crystal & system & theory & remark & activation energy of diffusion, formation plus migration (along [010], stoichiometric crystal at 300 °C) [eV] \\
\hline
the W adatom on Si-terminated C11b WSi2(101) & ideal cut, lowest-energy termination & GGA-PBEsol & the same calculation in r2SCAN missed its lab check on pure metals' adatoms; this ideal face wouldn't be stable in equilibrium; may not be converged with the cell's size & 3.16 \\